DFT results

Sr2RhSe3F (Pca21)
functional: r2SCAN meta-GGA
theoretical energy gap: 0.13 eV